Sn3As2Se6 (space group P-3), neutral As-on-Sn antisite (8-fold site), 33-atom cell, from the pure elements / r2SCAN meta-GGA / E$_{form}$: 2.0 eV
LaAuO$_3$ (space group P2$_1$/m) / HSE06 hybrid DFT / theoretical largest gap near E$_F$: 3.343 eV / theoretical occupied-unoccupied gap: 3.343 eV
TaAu2 (space group Cmmm) / r²SCAN+SOC / average volume per atom: 17 Å³/atom
NaCaCoH$_6$ (space group F$\bar{4}$3m), (110) surface plane, film thickness 7.3 Å / r2SCAN meta-GGA / surface energy γ: 0.7 J/m2
Sr$_2$ZrAlO$_6$ (space group I4/mmm), N$_{\mathrm{O}}$ defect, 1/18 substitution / TASK / mean density of states in a window of roughly ±0.4 eV centred on E$_F$: 0.464 states/eV per atom
ordered Ba$_{0.5}$Ca$_{0.5}$HfO$_3$ (space group Imm2), N$_{\mathrm{O}}$ defect (site 2 of 3), 1/18 substitution / HSE06 hybrid DFT / substitution energy E$_{sub}$: 5.6 eV
SiBiTe$_3$, Pb$_{\mathrm{Bi}}$ defect in a sheet, 1/6 substitution / HSE06 hybrid DFT (remark: doubtful: it includes the strain energy of another functional's geometry) / substitution energy E$_{sub}$: 0.4 eV
La2RuIr3 (space group P63/mmc), (10-10) surface, 4.7 Å film / r2SCAN meta-GGA / mean density of states in a window of roughly ±0.2 eV centred on E$_F$: 1.089 states/eV per atom
Sr$_2$Bi$_3$ (space group Pnna), neutral V$_{\mathrm{Sr}}$ defect (site 2 of 2), 40-atom supercell / DFT (PBEsol) (remark: doubtful) / mean density of states in a window of roughly ±0.4 eV centred on E$_F$: 0.395 states/eV per atom
Ni3Ti-type TiPt$_3$, (0001) surface plane, film thickness 4.5 Å / MEAM (force field) / surface energy γ: 2.2 J/m2
Ni2SiO4 (space group Fd-3m), Pt substituting for Ni, 1 in 8 / BEEF-vdW (remark: doubtful: it includes the strain energy of another functional's geometry) / substitution energy E$_{sub}$: 3.3 eV
Sr$_2$PdNiAs$_4$ (space group Pm), Pt$_{\mathrm{Pd}}$ defect, 1/4 substitution / r²SCAN-L / mean density of states in a window of roughly ±0.4 eV centred on E$_F$: 0.408 states/eV per atom
Fr2ScTlBr6 (space group Fm-3m), neutral Sc-on-Br antisite, 30-atom cell, from the pure elements / r²SCAN+D3(BJ)-ATM / E$_{form}$: 6.3 eV
Ti$_2$RuRh (space group Fm$\bar{3}$m), neutral V$_{\mathrm{Ru}}$ defect, 32-atom supercell, referenced to the pure elements / MACE-MPA-0 (machine-learned potential) / E$_{form}$: 2.0 eV
RuCo$_5$Al$_6$ (space group C2/m), Ir$_{\mathrm{Co}}$ defect (site 1 of 3), 1/15 substitution / r²SCAN+rVV10 / mean density of states in a window of roughly ±0.4 eV centred on E$_F$: 0.258 states/eV per atom
Cs2InCrI3Cl3 (space group Fmm2) / DFT (PBEsol) / average electron effective mass: 0.30 m_e
Au$_9$In$_3$Bi$_2$Sb (space group R3) / WC (remark: doubtful: it includes the strain energy of another functional's geometry) / E$_f$: 0.0 eV per atom
Pd$_9$Au$_2$Ag (space group P4/mmm), neutral N$_{\mathrm{i}}$ defect, 24-atom supercell, referenced to the pure elements / r²SCAN-L (remark: doubtful: it includes the strain energy of another functional's geometry) / E$_{form}$: 2.6 eV
ordered Ge$_{3.5}$Si$_{3.5}$C (space group P1), Co$_{\mathrm{Si}}$ defect (site 2 of 7), 1/14 substitution / HSE06 hybrid DFT / theoretical occupied-unoccupied gap: 0.000 eV
B2 SmTl, neutral V$_{\mathrm{Tl}}$ defect, 32-atom supercell / DFT (PBEsol) (remark: doubtful) / total magnetization of the cell: 95.6 μB
Mg$_3$Y$_3$Au$_2$Al (space group P$\bar{6}$2m), neutral Mg$_{\mathrm{i}}$ defect, 27-atom supercell / HSE06 hybrid DFT / mean density of states in a window of roughly ±0.4 eV centred on E$_F$: 0.407 states/eV per atom
SrAg2SnS3Se (space group P1), Bi substituting for Sn, 1 in 4 / r2SCAN meta-GGA / lattice constant a: 6.329 Å / lattice constant b: 6.434 Å / c-axis lattice parameter: 6.457 Å / mean dopant-site bond length (CN = 4): 2.692 Å / change in average atomic volume: 0.123 %
Rh$_5$Sn$_7$ (space group I4mm), neutral V$_{\mathrm{Rh}}$ defect (10-fold site), 36-atom supercell / r²SCAN+rVV10 / mean density of states in a window of roughly ±0.4 eV centred on E$_F$: 0.388 states/eV per atom
V4CrFe3 (space group P4/mmm) / r2SCAN meta-GGA (remark: doubtful) / lattice constant a: 2.945 Å / c-axis lattice parameter: 11.83 Å